Calculated properties

ordered Na0.5Cs0.5SrCl3 [R3, rhombohedral], same cell size and shape as NaSr2TlCl6 by PBEsol → static dielectric constant ε_0 6.6
SrHOI [P6_3mc, hexagonal], -2% biaxial strain parallel to (0001) by r²SCAN → static dielectric constant ε_0 6.7
BSiPN4 [R3, rhombohedral], biaxially strained by +4.5% in the (10-10) plane, cell otherwise fixed by r²SCAN+D4 → static dielectric constant ε_0 6.7
K3BP2 [C2/c, monoclinic] by r²SCAN → static dielectric constant ε_0 8.6